reaction TiO(CH3CH(CH3)O)* → Ti(CH3CH(CH3)O)* + O* on N/Ti-terminated TiN(100)
functional: optB88-vdW//rev-vdW-DF2
remark: the same calculation in rev-vdW-DF2 missed its lab check
activation barrier from the adsorbed reactant: 2.70 eV

the reaction Rh(CH2CHCHCH2)(Cp)* → Rh(cyclo[CCHCHCHCH])(CH2CHCHCH2)* + H* on Rh(211) precovered with 7.9 O per nm², 1.78 nm² cell
functional: optB88-vdW//rev-vdW-DF2
remark: the same calculation in rev-vdW-DF2 missed its lab check on clean surfaces' barriers; the surface itself rearranges; the layer rearranges into a higher form than its reference, and a lower one may exist
activation barrier from the adsorbed reactant: 0.93 eV
energy of the transition state relative to the gas-phase reactant: -1.11 eV
energy of the transition state less that on the clean surface, both relative to the gas: 2.07 eV

reaction Ru(C2H5)Cp(CO)2* → Ru(CH3CH)Cp(CO)2* + H* on Ru(10-15) precovered with 11.8 H per nm², 1.69 nm² cell
functional: optB88-vdW//rev-vdW-DF2
remark: the same calculation in rev-vdW-DF2 missed its lab check on clean surfaces' barriers
activation barrier from the adsorbed reactant: 0.19 eV
energy of the transition state relative to the gas-phase reactant: -1.70 eV

reaction H2* → 2 H* on Al-terminated γ-TiAl(110) precovered with 7.3 I per nm², 1.37 nm² cell
functional: r2SCAN+rVV10//rev-vdW-DF2
remark: the same calculation in rev-vdW-DF2 missed its lab check on clean surfaces' barriers; the surface itself rearranges; the layer rearranges into a lower form than its reference; an adsorbed state may be short-lived; counts from the reactant's rearranged layer; the search may have missed a lower arrangement of the layer; may include a further rebuilding of the surface; the saddle is mainly another motion than the bond's breaking; the slab's lower magnetic state isn't used
activation barrier from the adsorbed reactant: 0.80 eV
reverse activation barrier from the separately adsorbed products: 2.94 eV

reaction CuO(Cp)* → CuO* + (Cp)* on Cu(111)
functional: RPBE//rev-vdW-DF2
activation barrier from the adsorbed reactant: 0.80 eV

Mo(CO)4* dissociating to Mo(CO)3* + CO* on Mo/Si-terminated tetragonal MoSi2 (110)
functional: rev-vdW-DF2
remark: this method missed its lab check; a ligand is bound by another atom than usual
activation barrier from the adsorbed reactant: 0.22 eV

the reaction MoO2(acac)2* → MoO(acac)2* + O* on Mo(110) precovered with 4.6 O per nm², 1.75 nm² cell, acac: acetylacetonate
functional: r2SCAN+rVV10//rev-vdW-DF2
remark: the same calculation in rev-vdW-DF2 missed its lab check on clean surfaces' barriers; the barrier may be too high, as the path starts above the reactants' lowest state; the saddle has no imaginary mode on a rigid slab
activation barrier from the adsorbed reactant: 0.58 eV
energy of the transition state relative to the gas-phase reactant: -5.57 eV

the reaction SiH3Cl* → SiH2Cl* + H* on Co/Si-terminated CoSi(100) precovered with 8.5 Cl per nm², 1.17 nm² cell
functional: RPBE//rev-vdW-DF2
remark: the surface itself rearranges; an adsorbed state may be short-lived; the reactant is unbound in this method, so this means little
activation barrier from the adsorbed reactant: 1.93 eV